DFT results

- rutile SnO2, arsenic on the tin site, charge state +1: PBEsol separation between the arsenic atom and each of its 4 nearest oxygen atoms 1.89 Å, force constant k of the As–O stretch (4 nearest O atoms) 4.4 eV/Å², d(As–O) for the 5th–6th nearest O atoms 1.91 Å, bond-stretching force constant k between As and its 5th through 6th closest O atoms 3.1 eV/Å²
- ZnInGaO4 [R3m], As on Ga's site, ordered model, neutral: PBEsol separation between the arsenic atom and each of its 2 nearest oxygen atoms 1.99 Å, force constant k of the As–O stretch (2 nearest O atoms) 4.6 eV/Å², interatomic distance r(As–O) to the 3rd closest O atom 2.04 Å, k_stretch(As–O) for the 3rd nearest O 3.3 eV/Å², distance between As and its 4th closest O neighbour 2.05 Å, As–O stretching force constant for the 4th nearest O atom 0.8 eV/Å²